DFT results

tetragonal Cd<sub>2</sub>TeSe (space group P-4m2) / SevenNet-l3i5 (machine-learned potential) / volume: 33.1 Å³ per atom
monoclinic AlYSc<sub>2</sub>Si<sub>4</sub>O<sub>14</sub> (space group C2) / PBE / volume: 11.7 Å³ per atom